DFT results

Q: What does DFT (r2SCAN) give for Ga2Ta3 in No. 213?
A: The bulk modulus is 187 GPa.

Q: What does DFT (PBEsol) give for L21 GaNbNi2?
A: The bulk modulus is 206 GPa.